Simulation summary

| Formula | Symmetry | Method | Surface energy [J/m²] |
|---|---|---|---|
| BaMn₂O₄(101) surface | Pbcm, #57 | r²SCAN+rVV10 | 0.9 |